First-principles data

RPBE//rev-vdW-DF2 run on surface reaction H2(a) → 2 H(a) on rhodium (111) precovered with 2.5 MeCp per square nanometre, surface cell area 1.57 nm² (remark: not checked against measurements; an adsorbed state may be short-lived; only a state on top of the layer, and a chemisorbed one may have been missed; it may split as it lands) finished: reaction energy E_rxn, non-interacting separate adsorbates = -0.50 eV
optB88-vdW//rev-vdW-DF2 run on the reaction Rh(C2H4)2* → Rh(C2H4)* + C2H4* on Al/Rh-terminated RhAl(110) precovered with 5.9 AlCl per nm², 1.01 nm² cell (remark: this method puts whole depositions too far uphill; an adsorbed state may be short-lived) finished: reaction energy E_rxn, non-interacting separate adsorbates = -0.66 eV
rev-vdW-DF2 run on reaction Ir(MeCp)* + H* → Ir* + MeCpH* on Ir(100), MeCpH: 1-methylcyclopentadiene (remark: this method puts whole depositions too far uphill) finished: reaction energy E_rxn, non-interacting separate adsorbates = 0.66 eV
r²SCAN+rVV10//rev-vdW-DF2 run on the reaction HCOOH* → HCO* + OH* on Ru(0001) precovered with 5.9 O per nm², 1.02 nm² cell (remark: not checked against measurements) finished: reaction energy E_rxn, non-interacting separate adsorbates = 0.05 eV
rev-vdW-DF2 run on surface decomposition of CH2N* to CH2* + N* on the Al termination of NiAl(100) (remark: not checked against measurements) finished: reaction energy E_rxn, non-interacting separate adsorbates = -1.05 eV
RPBE//rev-vdW-DF2 run on the reaction CHOH* → COH* + H* on Al/Cu-terminated θ-CuAl2(101) (remark: not checked against measurements) finished: reaction energy E_rxn, non-interacting separate adsorbates = 0.66 eV
RPBE//rev-vdW-DF2 run on SiFN(CH3)2* → N(CH3)2* + SiF* on Si-terminated Mo5Si3(110) (remark: not checked against measurements) finished: reaction energy E_rxn, non-interacting separate adsorbates = 0.08 eV
r²SCAN+rVV10 run on Ge(001)-(2×1), bare except at the reaction site, reaction BCl* → B* + Cl* (decomposition of an adsorbed fragment; the group's Cl moves to a surface Ge atom that is two bonds from its site) bridging the two atoms of one dimer (Ge and Ge), 2.56 nm² surface cell (remark: not checked against measurements) finished: reaction energy ΔE = 0.22 eV
rev-vdW-DF2 run on the reaction Al(CH3)3* → Al(CH3)2* + CH3* on Al-terminated Al3Ta(110) precovered with 17.2 Al per nm², 1.4 nm² cell (remark: this method puts whole depositions too far uphill; the surface itself rearranges) finished: reaction energy E_rxn, non-interacting separate adsorbates = -0.07 eV
RPBE//rev-vdW-DF2 run on AlH2Cl* → AlH2* + Cl*, Al/Cu-terminated η2-CuAl(001), axes b < c < a (remark: this method puts whole depositions too far uphill) finished: reaction energy E_rxn, non-interacting separate adsorbates = 0.14 eV
r²SCAN+rVV10//rev-vdW-DF2 run on reaction CH2C(O)CHC(CH2)O* + O* → CH2C(O)CHC(CH)O* + OH* on the Pt(111) surface (remark: not checked against measurements) finished: reaction energy E_rxn, non-interacting separate adsorbates = 0.31 eV
RPBE//r²SCAN+rVV10 run on OH/H-terminated AlN(10-10) (one OH per surface Al, one H per surface N), etch step *NH + HCl(g) → Cl (held as an anion, near the surface but with no covalent bond to it) + *NH-H (HCl splitting its H-Cl bond), 0.93 nm² surface cell (remark: not checked against measurements; other bonds change too; the surface is metastable, as it has a lower form) finished: product energy relative to the separated reactants = -0.15 eV
RPBE//rev-vdW-DF2 run on dissociation of adsorbed SiBr2I into adsorbed SiBrI and Br on Mo/Si-terminated tetragonal MoSi2(110) (remark: not checked against measurements) finished: reaction energy E_rxn, non-interacting separate adsorbates = -0.19 eV
rev-vdW-DF2//r²SCAN+rVV10 run on bare Si(100)-p(2×2) with asymmetric dimers, reaction SiH3(NiPr2) → SiH3* + NiPr2* (dissociative adsorption), 1.18 nm² supercell (remark: not checked against measurements; the path was followed in a higher electronic state) finished: reaction energy ΔE (separated reactants → product) = -2.00 eV
r²SCAN+rVV10 run on RuAl(110) with 9.0 F per square nanometre adsorbed on its terrace, etch step *RuF3 + *F → RuF4(g) (the Ru is an adatom, and takes F from the terrace), 1.00 nm² surface cell (remark: not checked against measurements; includes a rearrangement of the surface; its electronic state is in doubt; other bonds change too; r2SCAN+rVV10's magnetism here may be an artefact; the initial surface has a lower form) finished: energy change of the surface reaction up to the adsorbed products, without desorption = 0.58 eV
optB88-vdW//rev-vdW-DF2 run on reaction Al(CH3CH(CH2)CH3)2Cl* → Al(CH3CH(CH2)CH3)Cl* + CH3CH(CH2)CH3* on Al-terminated D023-ZrAl3(110) (remark: this method puts whole depositions too far uphill) finished: reaction energy E_rxn, non-interacting separate adsorbates = -0.23 eV